Simulation summary

- adsorbate-free Rh (111) facet, surface Rh atom (bonded to 9 Rh, and to Si of the adsorbate; level with the adsorbate-free surface's top heavy atom) beside intact adsorbed SiH(NMe2)3, coverage 1.01 × 10¹⁴ cm⁻²: r2SCAN+rVV10 (remark: partly dissociated, with a bond stretched by over 18%; at best metastable, as a reacted form is lower) smallest bonded Rh–Rh distance 2.64 angstrom, maximum bond distance r_max(Rh–Rh) 2.76 angstrom, surface–adsorbate Rh–Si bond length 2.29 angstrom